Formula; Symmetry; System; Theory; Remark; Result
Cu3MgO6H6Cl2; R-3m, No. 166; temperature: 300, grain: 50, mass of: Cl, mass: 137.3; Boltzmann equation in r2SCAN+U, with Cl's mass set to 137.3; without scattering by spins; "b-axis lattice thermal conductivity κl at T = 300 K from Boltzmann transport theory in r2SCAN+U, with one element assigned a different mass 3.66 W/m·K; κL along c at 300 K (r2SCAN+U BTE, modified mass for one element) 5.49 W/m·K; r2SCAN+U mean phonon thermal conductivity κph from the Boltzmann transport equation for 50 nm grains at 300 K with the mass of one atomic species altered 2.85 W/m·K"
ferroelectric NbLiO3; -; -; PBEsol, with HSE06's band energies; -; "electron transport lifetime τtr 6 fs; thermopower magnitude at an electron density of 10¹⁸ cm⁻³ from the same model 670 uV/K; HSE06 electron DOS effective mass 5.92 m_e; μn in the basal plane of a hexagonal, trigonal or tetragonal structure 5 cm2/V·s; weighted electron mobility μ(m*_DOS/me)^(3/2) 90 cm2/V·s"
BeMgTe2; I-42d, No. 122; -; r2SCAN; -; high-frequency dielectric constant ε∞ (r2SCAN) 5.94
NbInO3; R-3, No. 148; (0001) facet; r2SCAN; -; VBM depth below vacuum 4.65 eV
CoTiZr; Pnma, No. 62; (101) facet, no spin; r2SCAN; -; work function φ 3.56 eV
BeCu2SiS4; I-42m, No. 121; -; AMSET without the carriers' screening of phonons (r2SCAN's bands fitted to HSE06's, with spin-orbit coupling); -; "fraction of electron scattering due to polar phonons in the pure crystal at 600 K 91 %; n-type power factor anisotropy at 600 K (AMSET, best-axis peak over worst-axis value at the same doping) 2.8; (S²σ)_max along the best-performing axis (n-type, T = 600 K, AMSET) 35.5 μW/(cm K²); electrical conductivity σ calculated with AMSET for 10¹⁹ cm⁻³ electron doping at 600 K 35 S/cm; μe (n = 10¹⁹ cm⁻³, 600 K, AMSET) 22 cm2/V·s"
Pb3CdZr5; P6_3/mcm, No. 193; -; r2SCAN; -; E_f -0.35 eV/atom
β-CdP2; P43212; -; r2SCAN; -; bulk modulus 62 GPa